## gaseous AsHEt, name: ethylhydridoarsenic
binary-encounter-Bethe (BEB) theory on G0W0 levels//ωB97X-D3(BJ) results
remark: not checked against measurements
electron-impact ionization rate coefficient (Maxwellian electrons, kT = 2 eV): 4.5e-16 m³/s
electron-impact ionization rate coefficient (Maxwellian electrons, kT = 3 eV): 3.2e-15 m³/s
electron-impact ionization rate coefficient (Maxwellian electrons, kT = 5 eV): 1.8e-14 m³/s
electron-impact ionization rate coefficient (Maxwellian electrons, kT = 10 eV): 8.5e-14 m³/s

## gaseous Al(vinyl)Cl2, name: dichloro(vinyl)aluminium
binary-encounter-Bethe (BEB) theory on G0W0 levels//ωB97X-D3(BJ) results
remark: not checked against measurements
electron-impact ionization rate coefficient (Maxwellian electrons, kT = 2 eV): 2.7e-16 m³/s
electron-impact ionization rate coefficient (Maxwellian electrons, kT = 3 eV): 2.6e-15 m³/s
electron-impact ionization rate coefficient (Maxwellian electrons, kT = 5 eV): 1.9e-14 m³/s
electron-impact ionization rate coefficient (Maxwellian electrons, kT = 10 eV): 1e-13 m³/s

## gaseous BMe2(OPh), name: dimethyl(phenoxy)borane
binary-encounter-Bethe (BEB) theory on Hartree-Fock orbitals with an ωB97M-V threshold results
remark: not checked against measurements
electron-impact ionization rate coefficient (Maxwellian electrons, kT = 2 eV): 5.5e-16 m³/s
electron-impact ionization rate coefficient (Maxwellian electrons, kT = 3 eV): 4.1e-15 m³/s
electron-impact ionization rate coefficient (Maxwellian electrons, kT = 5 eV): 2.6e-14 m³/s
electron-impact ionization rate coefficient (Maxwellian electrons, kT = 10 eV): 1.4e-13 m³/s

## gaseous GaMe(NMe2)2, name: bis(dimethylamido)(methyl)gallium
binary-encounter-Bethe (BEB) theory on G0W0 levels//ωB97X-D3(BJ) results
remark: not checked against measurements
electron-impact ionization rate coefficient (Maxwellian electrons, kT = 2 eV): 8.9e-16 m³/s
electron-impact ionization rate coefficient (Maxwellian electrons, kT = 3 eV): 5.8e-15 m³/s
electron-impact ionization rate coefficient (Maxwellian electrons, kT = 5 eV): 3.4e-14 m³/s
electron-impact ionization rate coefficient (Maxwellian electrons, kT = 10 eV): 1.7e-13 m³/s

## gaseous CoOBr2, name: dibromooxocobalt
binary-encounter-Bethe (BEB) theory on Hartree-Fock orbitals with an ωB97M-V threshold results
remark: not checked against measurements; its ionization threshold is unsure
electron-impact ionization rate coefficient (Maxwellian electrons, kT = 2 eV): 2.6e-16 m³/s
electron-impact ionization rate coefficient (Maxwellian electrons, kT = 3 eV): 2.4e-15 m³/s
electron-impact ionization rate coefficient (Maxwellian electrons, kT = 5 eV): 1.6e-14 m³/s

## gaseous GeH2(iPr), name: dihydrido(isopropyl)germanium
binary-encounter-Bethe (BEB) theory on G0W0 levels//ωB97X-D3(BJ) results
remark: not checked against measurements
electron-impact ionization rate coefficient (Maxwellian electrons, kT = 2 eV): 5.3e-16 m³/s
electron-impact ionization rate coefficient (Maxwellian electrons, kT = 3 eV): 3.7e-15 m³/s
electron-impact ionization rate coefficient (Maxwellian electrons, kT = 5 eV): 2.2e-14 m³/s
electron-impact ionization rate coefficient (Maxwellian electrons, kT = 10 eV): 1e-13 m³/s

## gaseous SnF2(OH), name: difluoro(hydroxo)tin
binary-encounter-Bethe (BEB) theory on G0W0 levels//ωB97X-D3(BJ) results
remark: not checked against measurements
electron-impact ionization rate coefficient (Maxwellian electrons, kT = 2 eV): 7.2e-17 m³/s
electron-impact ionization rate coefficient (Maxwellian electrons, kT = 3 eV): 7.9e-16 m³/s
electron-impact ionization rate coefficient (Maxwellian electrons, kT = 5 eV): 6.6e-15 m³/s
electron-impact ionization rate coefficient (Maxwellian electrons, kT = 10 eV): 4.2e-14 m³/s

## gaseous Ta(OH), name: hydroxotantalum
binary-encounter-Bethe (BEB) theory on G0W0 levels//ωB97X-D3(BJ) results
remark: not checked against measurements
electron-impact ionization rate coefficient (Maxwellian electrons, kT = 2 eV): 2.2e-15 m³/s
electron-impact ionization rate coefficient (Maxwellian electrons, kT = 3 eV): 9.4e-15 m³/s
electron-impact ionization rate coefficient (Maxwellian electrons, kT = 5 eV): 3.4e-14 m³/s
electron-impact ionization rate coefficient (Maxwellian electrons, kT = 10 eV): 1.1e-13 m³/s

## gaseous TiCl3(OMe), name: trichloro(methoxo)titanium
binary-encounter-Bethe (BEB) theory on G0W0 levels//ωB97X-D3(BJ) results
remark: not checked against measurements
electron-impact ionization rate coefficient (Maxwellian electrons, kT = 2 eV): 2.9e-16 m³/s
electron-impact ionization rate coefficient (Maxwellian electrons, kT = 3 eV): 3e-15 m³/s
electron-impact ionization rate coefficient (Maxwellian electrons, kT = 5 eV): 2.2e-14 m³/s
electron-impact ionization rate coefficient (Maxwellian electrons, kT = 10 eV): 1.2e-13 m³/s

## gaseous WF4, name: tungsten tetrafluoride
binary-encounter-Bethe (BEB) theory on G0W0 levels//ωB97X-D3(BJ) results
remark: not checked against measurements
electron-impact ionization rate coefficient (Maxwellian electrons, kT = 2 eV): 1.4e-16 m³/s
electron-impact ionization rate coefficient (Maxwellian electrons, kT = 3 eV): 1.1e-15 m³/s
electron-impact ionization rate coefficient (Maxwellian electrons, kT = 5 eV): 7.6e-15 m³/s
electron-impact ionization rate coefficient (Maxwellian electrons, kT = 10 eV): 4.6e-14 m³/s

## gaseous BMe2(NHMe), name: dimethyl(methylamino)borane
binary-encounter-Bethe (BEB) theory on G0W0 levels//ωB97X-D3(BJ) results
remark: not checked against measurements
electron-impact ionization rate coefficient (Maxwellian electrons, kT = 2 eV): 2.6e-16 m³/s
electron-impact ionization rate coefficient (Maxwellian electrons, kT = 3 eV): 2.4e-15 m³/s
electron-impact ionization rate coefficient (Maxwellian electrons, kT = 5 eV): 1.7e-14 m³/s
electron-impact ionization rate coefficient (Maxwellian electrons, kT = 10 eV): 9.5e-14 m³/s

## gaseous Ti(NH2)(NMe2)2, name: amidobis(dimethylamido)titanium
binary-encounter-Bethe (BEB) theory on G0W0 levels//ωB97X-D3(BJ) results
remark: not checked against measurements
electron-impact ionization rate coefficient (Maxwellian electrons, kT = 2 eV): 1.3e-15 m³/s
electron-impact ionization rate coefficient (Maxwellian electrons, kT = 3 eV): 7.8e-15 m³/s
electron-impact ionization rate coefficient (Maxwellian electrons, kT = 5 eV): 4.1e-14 m³/s
electron-impact ionization rate coefficient (Maxwellian electrons, kT = 10 eV): 1.9e-13 m³/s

## gaseous SiCl2(thf), name: dichloro(tetrahydrofuran)silicon
binary-encounter-Bethe (BEB) theory on G0W0 levels//ωB97X-D3(BJ) results
remark: not checked against measurements
electron-impact ionization rate coefficient (Maxwellian electrons, kT = 2 eV): 7.5e-16 m³/s
electron-impact ionization rate coefficient (Maxwellian electrons, kT = 3 eV): 5.5e-15 m³/s
electron-impact ionization rate coefficient (Maxwellian electrons, kT = 5 eV): 3.3e-14 m³/s
electron-impact ionization rate coefficient (Maxwellian electrons, kT = 10 eV): 1.7e-13 m³/s

## gaseous BMe2(iPr), name: isopropyldimethylborane
binary-encounter-Bethe (BEB) theory on G0W0 levels//ωB97X-D3(BJ) results
remark: not checked against measurements
electron-impact ionization rate coefficient (Maxwellian electrons, kT = 2 eV): 2.9e-16 m³/s
electron-impact ionization rate coefficient (Maxwellian electrons, kT = 3 eV): 2.8e-15 m³/s
electron-impact ionization rate coefficient (Maxwellian electrons, kT = 5 eV): 2.1e-14 m³/s
electron-impact ionization rate coefficient (Maxwellian electrons, kT = 10 eV): 1.2e-13 m³/s

## gaseous GeF(NH2), name: amidofluorogermanium
binary-encounter-Bethe (BEB) theory on G0W0 levels//ωB97X-D3(BJ) results
remark: not checked against measurements
electron-impact ionization rate coefficient (Maxwellian electrons, kT = 2 eV): 1.7e-16 m³/s
electron-impact ionization rate coefficient (Maxwellian electrons, kT = 3 eV): 1.4e-15 m³/s
electron-impact ionization rate coefficient (Maxwellian electrons, kT = 5 eV): 9.2e-15 m³/s
electron-impact ionization rate coefficient (Maxwellian electrons, kT = 10 eV): 4.8e-14 m³/s

## gaseous CuH2, name: copper dihydride
binary-encounter-Bethe (BEB) theory on G0W0 levels//ωB97X-D3(BJ) results
remark: not checked against measurements
electron-impact ionization rate coefficient (Maxwellian electrons, kT = 2 eV): 1.1e-16 m³/s
electron-impact ionization rate coefficient (Maxwellian electrons, kT = 3 eV): 8.7e-16 m³/s
electron-impact ionization rate coefficient (Maxwellian electrons, kT = 5 eV): 5.5e-15 m³/s
electron-impact ionization rate coefficient (Maxwellian electrons, kT = 10 eV): 2.8e-14 m³/s